* In-Ga-Zn oxide (amorphous, 2:1:1 metal atomic ratio), O atom (bonded to 2 In and 1 Ga; 3.40 Å from the defect) at an O vacancy holding one H (charge +1; as H on metal; the missing O was bonded to 2 In and 1 Ga; nearest metals In at 2.1 Å, In at 2.1 Å, Ga at 2.8 Å, Zn at 3.7 Å and Ga at 3.9 Å): DFT-r2SCAN (remark: such values missed their lab check; a learned potential made the glass; includes a lasting rearrangement of the glass) ¹⁷O quadrupolar coupling constant C_Q 4.80 MHz, quadrupole asymmetry parameter η 0.19
* AlF₂I(a) → AlFI(a) + F(a) on IrAl(110)-Al/Ir: RPBE//rev-vdW-DF2 (remark: a pose with a barely broken bond is lower) activation energy from the adsorbed reactant 0.95 eV